Simulation summary

[r2SCAN] tetragonal Mg₂Pt₈As in P4/mmm, no. 123: Pt 5d projected DOS at the Fermi level (states/eV per Pt atom) = 0.83, As 4s projected DOS at the Fermi level (states/eV per As atom) = 0.027, As 4p projected DOS at the Fermi level (states/eV per As atom) = 0.25
[r2SCAN] cubic TiCuAuZn in F4̄3m, no. 216: plasma energy ħω_p = 3.78 eV, rms electron group velocity at E_F = 4.30 ×10⁵ m/s, interconnect figure of merit ρλ = 15.6 ×10⁻¹⁶ Ω m²
[r2SCAN+U+rVV10] monoclinic RbLiMnCl₄ in P2₁/m, no. 11: rubidium 4p occupation number per atom = 6.0, Rb 4p-band center vs. VBM (occupied states) = -9.02 eV, manganese 3d occupation number per atom = 5.2, Mn 3d-band center vs. VBM (occupied states) = -2.59 eV, chlorine 3p occupation number per atom = 5.7, Cl 3p-band center vs. VBM (occupied states) = -1.74 eV
[r2SCAN+rVV10 shifted to the HSE06 gap] monoclinic Rb₃Nd₂DySe₆ in C2/m, no. 12 (remark: 4f levels left out): energy at which direct absorption first reaches 1 per micrometre = 3.29 eV, theoretical absorption onset energy minus bandgap = 0.63 eV, energy at which direct absorption first reaches 10 per micrometre = 3.40 eV, direct absorption coefficient at 589 nm = 0.00 per μm, η_max of an ideal 0.5 μm thick solar cell (direct transitions only) = 1.9 %
[r2SCAN+rVV10] C13H12ClNO2 in P-1: conduction-band effective mass = 7.40 m_0
[r2SCAN] tetragonal YMgGa₃ in I4̄m2, no. 119: mean Bader effective charge Q_B of Y = 1.60 e, mean Bader effective charge Q_B of Mg = 1.54 e, mean Bader effective charge Q_B of Ga = -1.05 e
[r2SCAN] La5CoIn2 in Pbam: volume per atom = 31.6 Å³/atom
[r2SCAN] cubic TaCo₄Ir in F4̄3m, no. 216: real part ε_1 of the complex permittivity for 633 nm light = 0.95, imaginary part of the dielectric function at 633 nm = 21
[r2SCAN+rVV10] Y4SnPSe2 in P2/m: N(E_F) = 0.25 per eV per atom
[r2SCAN+U] trigonal FrCrMo₂O₈ in P3̄m1, no. 164: closest Mo–O contact distance = 1.73 Å, closest Cr–O contact distance = 1.96 Å, closest Fr–O contact distance = 3.36 Å
[r2SCAN] tetragonal CaMnFeP₂ in I4̄m2, no. 119: magnitude of the Mn quadrupole coupling constant = 25.6 MHz, position of the highest-frequency peak in the manganese NQR spectrum = 7.69 MHz, electric field gradient V_zz at Fe = 3.52 ×10²¹ V/m², asymmetry parameter η of the Fe EFG tensor = 0.00, electric field gradient V_zz at P = 1.83 ×10²¹ V/m², asymmetry parameter η of the P EFG tensor = 0.71
[r2SCAN] tetragonal YPd₄Al₈ in I4/mmm, no. 139: yttrium 4d occupation number per atom = 2.3, centroid of the occupied Y 4d PDOS (E_F = 0) = -2.53 eV, palladium 4d occupation number per atom = 9.3, centroid of the occupied Pd 4d PDOS (E_F = 0) = -4.31 eV, aluminum 3p occupation number per atom = 2.2, centroid of the occupied Al 3p PDOS (E_F = 0) = -3.97 eV